## PbSnAuSr (C2/m), 2 + 2 superlattice
DFT (PBEsol) results
ΔHf: -0.50 eV per atom

## CuLiGeSe3 (P1), 2 + 2 superlattice
r2SCAN meta-GGA results
remark: doubtful: it includes the strain energy of another functional's geometry
ΔHf: -0.60 eV per atom